We ran PBEsol on TeSe3 (P4/mmm) (+0.8% uniaxial strain along [001]) (remark: doubtful) and found that its strain energy is 0.324 meV per atom. We ran GW (G₀W₀@PBEsol) on anatase hafnia (I4<sub>1</sub>/amd) (+0.5% (001) biaxial strain) and found that its calculated band gap is 6.38 eV. In experiments on unstrained HfO2 (monoclinic, P21/c), the band gap is 5.8 eV.